With HISS, we obtain for a neutral C monovacancy in monoclinic Sc4CNSe2 in P2/m (32 atoms/cell) a density of electronic states g(E) within roughly 0.4 eV on either side of the Fermi level of 0.273 states/eV per atom.

Calculations on Cu on the Ru site in tetragonal RuRh2Pd in P4/mmm (1-in-8 replacement) with DFT-r2SCAN yield a density of electronic states g(E) within roughly 0.4 eV on either side of the Fermi level of 1.161 states/eV per atom.

With DFT-HSE06, we obtain for Cu on the Ni site (9-fold site) in tetragonal Mg3TiNi4 in P4/mmm (1-in-16 replacement) a density of electronic states g(E) within roughly 0.4 eV on either side of the Fermi level of 0.421 states/eV per atom.

Calculations on monoclinic Zr6Ru5Pd in C2/m with BLYP yield a density of electronic states g(E) within roughly 0.4 eV on either side of the Fermi level of 0.597 states/eV per atom.

With vdW-DF, we obtain for Bi substituting for Hf (next to 2 S, 1 Se and 3 Te) in Hf3S2SeTe3 in Cm (1 in 9) a density of electronic states g(E) within roughly 0.4 eV on either side of the Fermi level of 0.205 states/eV per atom.

Calculations on Zn substituting for Pd in Ta3Pd in Pm-3n (1 in 8) with DFT-PBEsol yield a density of electronic states g(E) within roughly 0.4 eV on either side of the Fermi level of 0.950 states/eV per atom.

Calculations on Mo on the W site in CrB-type tungsten monoboride (1-in-14 replacement) with DFT-r2SCAN yield a density of electronic states g(E) within roughly 0.4 eV on either side of the Fermi level of 0.361 states/eV per atom.

With DFT-HSE06, we obtain for cubic ScZr3O in Pm-3m a density of electronic states g(E) within roughly 0.4 eV on either side of the Fermi level of 0.701 states/eV per atom.

Calculations on Zn on the Al site (site 2 of 3) in orthorhombic La2Ir3CuAl4 in C222 (1-in-12 replacement) with DFT-r2SCAN yield a density of electronic states g(E) within roughly 0.4 eV on either side of the Fermi level of 0.630 states/eV per atom.

Calculations on orthorhombic PdCu5 in Cmmm with HISS yield a density of electronic states g(E) within roughly 0.4 eV on either side of the Fermi level of 0.210 states/eV per atom.

With DFT-HSE06, we obtain for rock-salt lutetium monosulfide a density of electronic states g(E) within roughly 0.4 eV on either side of the Fermi level of 0.326 states/eV per atom.

With DFT (LDA), we obtain for a neutral As monovacancy (next to 4 Ga) in triclinic Ga3BNAs3 in P1 (32 atoms/cell) a density of electronic states g(E) within roughly 0.4 eV on either side of the Fermi level of 0.169 states/eV per atom.

Calculations on P substituting for Se in Bi3SeS3 in P21/m (1 in 4) with DFT-PBEsol yield a density of electronic states g(E) within roughly 0.4 eV on either side of the Fermi level of 0.290 states/eV per atom.

Calculations on In on the Si site (4-fold site) in orthorhombic La2Pt4AlSi3 in C222 (1-in-9 replacement) with r²SCAN+rVV10 yield a density of electronic states g(E) within roughly 0.4 eV on either side of the Fermi level of 0.502 states/eV per atom.

Calculations on a neutral Sr monovacancy (site 1 of 2) in trigonal Sr3TiAl2O9 in P-3m1 (45 atoms/cell) with DFT-PBEsol yield a density of electronic states g(E) within roughly 0.4 eV on either side of the Fermi level of 0.685 states/eV per atom.

Calculations on monoclinic Ca2RuSi2 in C2/m with vdW-DF3-opt1 yield a density of electronic states g(E) within roughly 0.4 eV on either side of the Fermi level of 0.531 states/eV per atom.

With DFT-r2SCAN, we obtain for Pd on the Ir site (site 1 of 3) in trigonal Ru5Ir3AgCu in P3m1 (11.1% Pd doping) a density of electronic states g(E) within roughly 0.4 eV on either side of the Fermi level of 0.941 states/eV per atom, a near-EF spin polarization of -0.88 % and a maximum spin magnetic moment on a single atom of 1.166 μ_B.

With DFT-r2SCAN, we obtain for Al substituting for Ga (5-fold site) in Ca2Pt4AgGa3 in P-4m2 (1 in 12) a density of electronic states g(E) within roughly 0.4 eV on either side of the Fermi level of 0.344 states/eV per atom.

With DFT-HSE06, we obtain for Si substituting for P (next to 4 In) in In2AlN2P in Pm (1 in 4) a density of electronic states g(E) within roughly 0.4 eV on either side of the Fermi level of 0.055 states/eV per atom.

Calculations on Co on the Ge site in cubic Fe3Ge in Pm-3m (1-in-8 replacement) with DFT-r2SCAN yield a density of electronic states g(E) within roughly 0.4 eV on either side of the Fermi level of 0.532 states/eV per atom, a near-EF spin polarization of -20.33 % and a maximum spin magnetic moment on a single atom of 2.744 μ_B.

Calculations on tetragonal TiTaCo2Al4 in P4mm with SCAN+rVV10 yield a density of electronic states g(E) within roughly 0.4 eV on either side of the Fermi level of 0.627 states/eV per atom.

Calculations on a neutral Hf monovacancy in tetragonal HfAuAg in P4/nmm (24 atoms/cell) with DFT-HSE06 yield a density of electronic states g(E) within roughly 0.4 eV on either side of the Fermi level of 0.409 states/eV per atom.

Calculations on Zn on the Ga site in tetragonal Pt4GaSi in P4/mmm (1-in-4 replacement) with HISS yield a density of electronic states g(E) within roughly 0.4 eV on either side of the Fermi level of 0.156 states/eV per atom.

Calculations on Ni on the Ir site in cubic TiIrCuAl in F-43m (1-in-8 replacement) with DFT-PBEsol yield a density of electronic states g(E) within roughly 0.4 eV on either side of the Fermi level of 0.618 states/eV per atom.

With HSEsol, we obtain for Ga substituting for Al in YZn2Al2 in I4/mmm (1 in 10) a density of electronic states g(E) within roughly 0.4 eV on either side of the Fermi level of 0.218 states/eV per atom.

Calculations on tetragonal Ga3Bi in P4mm with HISS (remark: doubtful) yield a density of electronic states g(E) within roughly 0.4 eV on either side of the Fermi level of 0.399 states/eV per atom.

With DFT-PBEsol, we obtain for a neutral Sb monovacancy (4-fold site) in tetragonal La2Pd4AuSb3 in P-4m2 (30 atoms/cell) a density of electronic states g(E) within roughly 0.4 eV on either side of the Fermi level of 0.559 states/eV per atom.

With r²SCAN+D3(BJ), we obtain for tetragonal Ca4PtBiO in I4mm a density of electronic states g(E) within roughly 0.4 eV on either side of the Fermi level of 0.310 states/eV per atom.

Calculations on Ta substituting for V in VMo2CrN4 in P3m1 (1 in 4) with DFT-PBEsol yield a density of electronic states g(E) within roughly 0.4 eV on either side of the Fermi level of 0.422 states/eV per atom and a net magnetic moment of the simulation cell (spin only) of 0.019 μ_B.

With DFT-HSE06, we obtain for Li substituting for Pd (site 2 of 3) in Y2Pd4CuGa3 in C222 (1 in 12) a density of electronic states g(E) within roughly 0.4 eV on either side of the Fermi level of 0.422 states/eV per atom.

Calculations on a neutral Pd monovacancy (9-fold site) in monoclinic Ca3Pd4Bi2 in C2/m (36 atoms/cell) with vdW-DF-cx yield a density of electronic states g(E) within roughly 0.4 eV on either side of the Fermi level of 0.341 states/eV per atom.

Calculations on a neutral H interstitial in rhombohedral BaCuZnAl in R3m (32 atoms/cell) with DFT-HSE06 yield a density of electronic states g(E) within roughly 0.4 eV on either side of the Fermi level of 0.392 states/eV per atom.